When Ge (Fd-3m) with Ga on 0.781% of the Ge sites (3.4×10²⁰ cm⁻³) (periodic array of neutral dopants, at the undoped r2SCAN lattice, conduction band edge taken at L) is calculated with r²SCAN (remark: the same calculation in HSE06 missed its lab check), the SOC correction to m*_opt for the undoped host with rigid bands filled to the same hole density is 18 %.
We ran r2SCAN on r2SCAN+rVV10 geometries on 2H-WSe2 (P63/mmc) with As on 1% of the Se sites (3.2×10²⁰ cm⁻³) (bulk layered crystal, periodic array of neutral dopants, at the undoped r2SCAN+rVV10 lattice) (remark: the same calculation in HSE06 missed its lab check) and found that its SOC correction to m*_opt for the undoped host with rigid bands filled to the same hole density is -13 %.
We ran r²SCAN on the F-43m SiGe host with antimony incorporated at 1.56% of the germanium lattice positions (3.7×10²⁰ cm⁻³) (atomically ordered alloy, neutral dopants on a regular lattice, r2SCAN cell of the dopant-free crystal) (remark: the same calculation in HSE06 missed its lab check) and found that its relative change in optical effective mass due to spin-orbit coupling for the undoped host with rigid bands at the same electron density is 0.0 %.
We ran r²SCAN on Si3Ge:Bi (P-4m2, [Bi] = 7.5×10²⁰ cm⁻³, 2.08% of Si sites) (ordered alloy, periodic array of neutral dopants, site beside 2 Si and 2 Ge, at the undoped r2SCAN lattice, site symmetry mm2) (remark: the same calculation in HSE06 missed its lab check; another form is close in energy, and other methods may prefer it) and found that its relative change in optical effective mass due to spin-orbit coupling for the undoped host with rigid bands at the same electron density is 0.0 %.
We ran r²SCAN on the F-43m SiGe host with antimony incorporated at 3.12% of the germanium lattice positions (7.3×10²⁰ cm⁻³) (atomically ordered alloy, neutral dopants on a regular lattice, r2SCAN cell of the dopant-free crystal) (remark: the same calculation in HSE06 missed its lab check) and found that its relative change in optical effective mass due to spin-orbit coupling for the undoped host with rigid bands at the same electron density is 0.0 %.
We ran r²SCAN on Mg-doped GaN (P63mc, 6.25% of Ga sites substituted, 2.7×10²¹ cm⁻³) (neutral dopants in a periodic supercell, undoped r2SCAN lattice parameters) (remark: the same calculation in HSE06 missed its lab check) and found that its SOC correction to m*_opt for the undoped host with rigid bands filled to the same hole density is 0.0 %.
When As-substituted 2H-WSe2 (P63/mmc, 6.25% of the Se sublattice, 2.0×10²¹ dopants/cm³) (layered bulk, ordered array of neutral dopants, undoped r2SCAN+rVV10 cell) is calculated with r2SCAN on r2SCAN+rVV10 geometries (remark: the same calculation in HSE06 missed its lab check), the SOC correction to m*_opt for the undoped host with rigid bands filled to the same hole density is 9 %.
When the F-43m InAs host with beryllium incorporated at 3.12% of the indium lattice positions (5.6×10²⁰ cm⁻³) (ordered array of charge-neutral dopants, undoped lattice constants from r2SCAN+rVV10) is calculated with r²SCAN (remark: the same calculation in HSE06 missed its lab check), the SOC correction to m*_opt for the undoped host with rigid bands filled to the same hole density is 24 %.
When the F-43m SiGe host with boron incorporated at 0.926% of the silicon lattice positions (2.2×10²⁰ cm⁻³) (atomically ordered alloy, neutral dopants on a regular lattice, r2SCAN cell of the dopant-free crystal) is calculated with r²SCAN (remark: the same calculation in HSE06 missed its lab check), the SOC correction to m*_opt for the undoped host with rigid bands filled to the same hole density is 18 %.
When heavily Zr-doped In2O3 (Ia-3) with 3.12% substitution on the In sublattice (9.5×10²⁰ cm⁻³) (periodic array of neutral dopants, site beside 6 O, at the undoped r2SCAN lattice, site symmetry 2) is calculated with r²SCAN (remark: the same calculation in HSE06 missed its lab check; another form is close in energy, and other methods may prefer it), the relative change in optical effective mass due to spin-orbit coupling for the undoped host with rigid bands at the same electron density is 0.0 %.
When germanium (space group Fd-3m) substitutionally doped with aluminum to 8.1×10²⁰ atoms/cm³ (1.85 atomic percent) (periodic array of neutral dopants, at the undoped r2SCAN lattice, conduction band edge taken at L) is calculated with r²SCAN (remark: the same calculation in HSE06 missed its lab check), the SOC correction to m*_opt for the undoped host with rigid bands filled to the same hole density is 13 %.
When the F-43m GaAs host with tellurium incorporated at 3.7% of the arsenic lattice positions (8.1×10²⁰ cm⁻³) (neutral dopants in a periodic supercell, undoped r2SCAN lattice parameters) is calculated with r²SCAN (remark: the same calculation in HSE06 missed its lab check), the relative change in optical effective mass due to spin-orbit coupling for the undoped host with rigid bands at the same electron density is 0.0 %.
When 4H-SiC (space group P6₃mc) with 1.56% of the C atoms replaced by Sb (7.6×10²⁰ cm⁻³) (periodic array of neutral dopants, site beside 4 Si (hexagonal), at the undoped r2SCAN lattice, site symmetry 3m) is calculated with r²SCAN (remark: the same calculation in HSE06 missed its lab check; another form is close in energy, and other methods may prefer it), the relative change in optical effective mass due to spin-orbit coupling for the undoped host with rigid bands at the same electron density is 0.0 %.
When GaN:Ge (P6₃mc) with [Ge] = 6.1×10²⁰ cm⁻³ (1.39% of Ga sites) (neutral dopants in a periodic supercell, undoped r2SCAN lattice parameters) is calculated with r²SCAN (remark: the same calculation in HSE06 missed its lab check), the relative change in optical effective mass due to spin-orbit coupling for the undoped host with rigid bands at the same electron density is 0.0 %.
We ran r2SCAN on r2SCAN+rVV10 geometries on Cl-substituted 2H-WS2 (P63/mmc, 6.25% of the S sublattice, 2.3×10²¹ dopants/cm³) (layered bulk, ordered array of neutral dopants, undoped r2SCAN+rVV10 cell) (remark: the same calculation in HSE06 missed its lab check) and found that its relative change in optical effective mass due to spin-orbit coupling for the undoped host with rigid bands at the same electron density is 14 %.
We ran r²SCAN on 3C-SiC:Bi (F-43m, [Bi] = 1.8×10²¹ cm⁻³, 3.7% of Si sites) (neutral dopants in a periodic supercell, undoped r2SCAN lattice parameters) (remark: the same calculation in HSE06 missed its lab check) and found that its relative change in optical effective mass due to spin-orbit coupling for the undoped host with rigid bands at the same electron density is 0.0 %.